PET-OMat-S (machine-learned potential) predicts that Ni2Fe2ZrHf7As4 (Cm) has a transverse wave speed cT in a polycrystalline solid of 2.498 km/s and a Debye temperature ΘD from the average sound velocity of 320.2 K.
DFT-r2SCAN gives Bi_Pb in lead titanate (P2_1/m) (1 in 6) a net μ_spin per cell of 1 μB and a largest local magnetic moment (spin contribution) of 0.159 μB.